Task: estimate the r²SCAN+D3(BJ) result for Rb4Ag2As2SeS7 (space group #1) (middle one of the dopant pairs).
Answer: pair interaction energy (negative = attractive) -0.020 eV

Task: estimate the PET-OMat-S (machine-learned potential) result for Ta4Co7IrAl4 (space group Immm) (close pair).
Answer: pair interaction energy (negative = attractive) 0.002 eV

Task: estimate the PET-OMat-S (machine-learned potential) result for Fe25Ir2 (space group #160) (dopants far apart).
Answer: pair interaction energy (negative = attractive) -0.028 eV

Q: What does r²SCAN+D3(BJ) give for BiSb11Te12 (space group P-3m1) (middle pair)?
A: The pair interaction energy (negative = attractive) is -0.001 eV.

Task: estimate the r²SCAN+SOC result for Y7Sc7Te2Se12 (space group #1) (two solute atoms near each other) (remark: doubtful: it includes the strain energy of another functional's geometry).
Answer: pair interaction energy (negative = attractive) -0.042 eV

Task: estimate the DFT-r2SCAN result for In2Al9GeAs2Sb10 (space group P3m1) (middle pair) (remark: doubtful: the cell, or its vacuum, may be too small for this result).
Answer: pair interaction energy (negative = attractive) 0.026 eV

Task: estimate the SevenNet-0 (machine-learned potential) result for Mn4LiCo7Si4 (space group #71) (two solute atoms near each other).
Answer: pair interaction energy (negative = attractive) 0.004 eV

Q: What does PET-OMat-S (machine-learned potential) give for Y7AuO12 (space group #1) (two solute atoms near each other)?
A: The pair interaction energy (negative = attractive) is -1.524 eV.

Task: estimate the r²SCAN+D3(BJ)-ATM result for Na6Ca3Ge3Se2Br16 (space group #1) (two solute atoms near each other).
Answer: pair interaction energy (negative = attractive) -0.980 eV

Task: estimate the DFT-HSE06 result for Pt2Au4GaSn5 (space group #1) (two solute atoms near each other) (remark: doubtful: it includes the strain energy of another functional's geometry).
Answer: pair interaction energy (negative = attractive) -0.069 eV

Task: estimate the DFT-PBEsol result for Ga6Al2P2SiSb5 (space group #38) (dopants far apart).
Answer: pair interaction energy (negative = attractive) 0.075 eV

Q: What does DFT-HSE06 give for Ti11PbAu4 (space group #71) (two solute atoms near each other) (remark: doubtful: it includes the strain energy of another functional's geometry)?
A: The pair interaction energy (negative = attractive) is 0.272 eV.

Q: What does EAM (force field) give for FeCo11Ni3Cu3 (space group #157) (middle one of the dopant pairs)?
A: The pair interaction energy (negative = attractive) is -0.009 eV.

Task: estimate the DFT-HSE06 result for Co9PdB4P2 (space group C2/m) (far pair) (remark: doubtful: it includes the strain energy of another functional's geometry).
Answer: pair interaction energy (negative = attractive) 0.443 eV

Task: estimate the OFR2 result for Mg9CdAu6 (space group #1) (middle one of the dopant pairs) (remark: doubtful: it includes the strain energy of another functional's geometry).
Answer: pair interaction energy (negative = attractive) 0.088 eV

Q: What does MACE-MPA-0 (machine-learned potential) give for Cu4Zn2Sn2SeS7 (space group #8) (middle one of the dopant pairs)?
A: The pair interaction energy (negative = attractive) is 0.043 eV.

Task: estimate the MACE-MPA-0 (machine-learned potential) result for Fe8Co2Ni5Pt (space group Fmm2) (close pair).
Answer: pair interaction energy (negative = attractive) 0.040 eV

Q: What does DFT-HSE06 give for Ir8Al7Co (space group #139) (two solute atoms near each other) (remark: doubtful: it includes the strain energy of another functional's geometry)?
A: The pair interaction energy (negative = attractive) is 0.494 eV.

Task: estimate the r²SCAN+SOC result for TaMo7Ga4C4 (space group Aem2) (far pair) (remark: doubtful: it includes the strain energy of another functional's geometry).
Answer: pair interaction energy (negative = attractive) 0.012 eV

Q: What does DFT-r2SCAN give for ScIn5CN5 (space group #1) (two solute atoms near each other)?
A: The pair interaction energy (negative = attractive) is -0.311 eV.

Q: What does DFT-HSE06 give for In2Ta2CO7 (space group #1) (dopants far apart) (remark: doubtful: the reference from which the result counts may be unsound)?
A: The pair interaction energy (negative = attractive) is -0.818 eV.

Q: What does DFT-HSE06 give for Y2NiPd7P4 (space group #2) (two solute atoms near each other) (remark: doubtful: it includes the strain energy of another functional's geometry)?
A: The pair interaction energy (negative = attractive) is -0.047 eV.

Q: What does MACE-MPA-0 (machine-learned potential) give for Ti16Cu2Ag9 (space group #12) (two solute atoms near each other)?
A: The pair interaction energy (negative = attractive) is -0.216 eV.

Q: What does DFT-r2SCAN give for Ga8Al4As2BiSb9 (space group #156) (middle one of the dopant pairs)?
A: The pair interaction energy (negative = attractive) is -0.095 eV.

Q: What does DFT-HSE06 give for Nb5AsTe2 (space group P1) (middle pair) (remark: doubtful: it includes the strain energy of another functional's geometry)?
A: The pair interaction energy (negative = attractive) is -0.496 eV.

Q: What does DFT-r2SCAN give for Ag3CdBi8S15 (space group #8) (dopants far apart) (remark: doubtful: the reference from which the result counts may be unsound)?
A: The pair interaction energy (negative = attractive) is 0.177 eV.

Q: What does optPBE-vdW give for Rh4ScSn7 (space group Amm2) (far pair) (remark: doubtful: it includes the strain energy of another functional's geometry)?
A: The pair interaction energy (negative = attractive) is 0.059 eV.

Task: estimate the SCAN+rVV10 result for Ge8SnSe7 (space group #1) (dopants far apart) (remark: doubtful: it includes the strain energy of another functional's geometry).
Answer: pair interaction energy (negative = attractive) -0.239 eV

Q: What does PET-OMat-S (machine-learned potential) give for Sr3Sn12P2Se13 (space group P1) (close pair) (remark: doubtful: the cells may differ in a second way, such as a distortion that only some of them made, so their differences needn't come from the stated change)?
A: The pair interaction energy (negative = attractive) is 0.002 eV.

Q: What does DFT-HSE06 give for Fr5RbH2Cl4 (space group Cm) (middle pair) (remark: doubtful: the reference from which the result counts may be unsound)?
A: The pair interaction energy (negative = attractive) is -0.065 eV.

Q: What does DFT (LDA) give for SrHf7C8 (space group #123) (dopants far apart) (remark: doubtful: it includes the strain energy of another functional's geometry)?
A: The pair interaction energy (negative = attractive) is 0.281 eV.

Task: estimate the SevenNet-l3i5 (machine-learned potential) result for Pt4LiCu11 (space group #38) (two solute atoms near each other).
Answer: pair interaction energy (negative = attractive) 0.069 eV